We ran LDA on MoReTe₄ (P-6m2, #187) and found that its density of states within about 0.2 eV of the Fermi level is 0.639 states/eV per atom.
We ran rVV10 on OsIrSe4 (P2/m) (at 1 GPa) and found that its density of states within about 0.2 eV of the Fermi level is 0.978 states/eV per atom.
We ran PBE+D3(BJ) on AgSbI₄ (P3m1, #156) (remark: doubtful) and found that its density of states within about 0.2 eV of the Fermi level is 0.233 states/eV per atom.
When rock-salt ZrN (+1.5% biaxial (001) strain at constant perpendicular cell length) is calculated with AM05, the density of states within about 0.2 eV of the Fermi level is 0.335 states/eV per atom, the mean Fermi velocity is 10.08 10⁵ m/s, the energy relative to the unstrained cell is 10.34 meV/atom and the mean in-plane stress, positive in tension is 9.410 GPa.
We ran PBEsol on HfVO4 (Cmmm) (-1.5% biaxial strain in the (001) plane) and found that its density of states within about 0.2 eV of the Fermi level is 0.522 states/eV per atom, its spin polarisation near the Fermi level is 99.98 %, its largest spin moment on one atom is 1.010 μB and its mean in-plane stress, positive in tension is -5.407 GPa.
We ran LDA on Y₂RuMnO₆ (Fm-3m, #225) (remark: doubtful) and found that its density of states within about 0.2 eV of the Fermi level is 0.304 states/eV per atom.
When PtSn₄ (Ccce, #68) ((001) plane strained biaxially by -1.5%) is calculated with AM05, the density of states within about 0.2 eV of the Fermi level is 0.285 states/eV per atom, the energy relative to the unstrained cell is 5.182 meV/atom and the mean in-plane stress, positive in tension is -2.477 GPa.
We ran LDA on CoNi₃Si₄ (R3, #146) ((0001) plane strained biaxially by -2%) and found that its density of states within about 0.2 eV of the Fermi level is 0.311 states/eV per atom.